First-principles data

1. Ge1 O3 Sn1 (No. 12): r2SCAN+D3(BJ) calculated lowest direct bandgap 1.225 eV
2. Al2 As1 Sb1 (No. 115): LAK hole effective mass (harmonic mean over directions) 0.227 m_0
3. Li5Cl4Br (R-3m): GGA-PBE calculated band gap 5.28 eV
4. Ge1 Sb2 Te4 (No. 119): MACE-MPA-0 (machine-learned potential) average volume per atom 32.1 Å³/atom